With r²SCAN, we obtain for a Ga atom (bonded to 4 O; 3.12 Å from the defect) at an O vacancy holding one H (charge +1; as H on metal; the missing O was bonded to 2 Ga and 1 Zn; nearest metals Ga at 1.6 Å, Zn at 2.4 Å, Ga at 2.4 Å, Ga at 3.1 Å and Ga at 3.1 Å) in amorphous Ga-Zn oxide (Ga:Zn = 2:1) (remark: not checked against measurements; a learned potential made the glass; without the cell's charged background, about 0.2 eV higher per unit of positive charge; with the core hole its sign may differ) an initial-state Ga 1s binding-energy shift (relative to its element's mean in the defect-free film) of 0.30 eV and an initial-state Ga 1s binding-energy shift (relative to the same atom without the defect) of 0.04 eV.
With r²SCAN, we obtain for a Ga atom (bonded to 4 O; 2.93 Å from the defect) at an O vacancy holding one H (charge -1; as H on metal; the missing O was bonded to 3 Ga; nearest metals Ga at 1.9 Å, Ga at 2.0 Å, Ga at 2.5 Å, Ga at 2.9 Å and Zn at 3.0 Å) in amorphous Ga-Zn oxide (Ga:Zn = 5:1) (remark: not checked against measurements; a learned potential made the glass; metals trap two of the electrons; includes a lasting rearrangement of the glass; without the cell's charged background, about 0.2 eV higher per unit of positive charge; with the core hole its sign may differ) an initial-state Ga 1s binding-energy shift (relative to its element's mean in the defect-free film) of 0.04 eV and an initial-state Ga 1s binding-energy shift (relative to the same atom without the defect) of -0.12 eV.
With r²SCAN, we obtain for a Ga atom (with a share of the trapped electrons; neighbours O at 1.87, 1.92 and 1.93 Å; nearest metal Ga at 2.50 Å; 1.6 Å from the defect) at an O vacancy with one H 2.2 Å away (charge -1; as H on metal; the missing O was bonded to 3 Ga; the metals nearest to the vacant site are Ga at 1.6 Å, Ga at 1.6 Å, Ga at 2.5 Å, Ga at 3.2 Å and Ga at 3.3 Å) in amorphous In-Ga-Zn oxide (In:Ga:Zn = 1:3:2) (remark: not checked against measurements; a learned potential made the glass; metals trap two of the electrons, and in HSE06 such forms are almost never as stable as charge +1; without the cell's charged background, about 0.2 eV higher per unit of positive charge; with the core hole its sign may differ) an initial-state Ga 1s binding-energy shift (relative to its element's mean in the defect-free film) of 0.44 eV and an initial-state Ga 1s binding-energy shift (relative to the same atom without the defect) of -0.11 eV.
Calculations on a Ga atom (bonded to 4 O; 3.57 Å from the defect) at an O vacancy holding one H (charge +1; as H on metal; the missing O was bonded to 1 In, 1 Ga and 2 Zn; nearest metals In at 2.0 Å, Zn at 2.1 Å, Zn at 2.3 Å, Ga at 2.5 Å and In at 3.6 Å) in amorphous In-Ga-Zn oxide (In:Ga:Zn = 3:2:1) with r²SCAN (remark: not checked against measurements; a learned potential made the glass; includes a lasting rearrangement of the glass; without the cell's charged background, about 0.2 eV higher per unit of positive charge; with the core hole its sign may differ) yield an initial-state Ga 1s binding-energy shift (relative to its element's mean in the defect-free film) of -0.20 eV and an initial-state Ga 1s binding-energy shift (relative to the same atom without the defect) of 0.00 eV.
With r²SCAN, we obtain for a Ga atom (bonded to 4 O; 3.92 Å from the defect) at interstitial H (charge +1; as a hydroxyl; nearest metals Ga at 2.3 Å, Ga at 2.4 Å, In at 2.8 Å, Ga at 2.9 Å and In at 3.0 Å) in amorphous In-Ga-Zn oxide (In:Ga:Zn = 1:2:1) (remark: not checked against measurements; a learned potential made the glass; includes a lasting rearrangement of the glass; without the cell's charged background, about 0.2 eV higher per unit of positive charge; with the core hole its sign may differ) an initial-state Ga 1s binding-energy shift (relative to its element's mean in the defect-free film) of 0.11 eV and an initial-state Ga 1s binding-energy shift (relative to the same atom without the defect) of -0.13 eV.
Calculations on a Ga atom (bonded to 4 O; to 5 O without the defect; 2.58 Å from the defect) at an O vacancy (charge +2; the missing O was bonded to 1 In and 2 Ga; nearest metals In at 2.4 Å, Ga at 2.5 Å, Ga at 2.6 Å, Ga at 2.8 Å and Ga at 3.2 Å) in amorphous In-Ga-O with In:Ga = 1:2 with r²SCAN (remark: not checked against measurements; a learned potential made the glass; includes a lasting rearrangement of the glass; without the cell's charged background, about 0.2 eV higher per unit of positive charge; with the core hole its sign may differ) yield an initial-state Ga 1s binding-energy shift (relative to its element's mean in the defect-free film) of -0.04 eV and an initial-state Ga 1s binding-energy shift (relative to the same atom without the defect) of -0.07 eV.